{"compound": "adsorbed AlBr3 on alpha-cristobalite SiO2(101), 4.9 single SiOH/nm²", "system": "molecular adsorbate, areal density 0.61 nm⁻²", "method": "r2SCAN+rVV10", "d_min(Al_ads-O_surf) [Å]": 1.87, "d_min(H···Br) for O-H···Br hydrogen bonds donated by the surface [Å]": 2.45, "largest adsorption-induced change in Al-Br bond length [Å]": 0.087}